Calculated properties

DFT-PBE gives monoclinic ordered CdGe0.5Si0.5N2 (P2_1, #4) a mean electron mass of 0.22 m_e.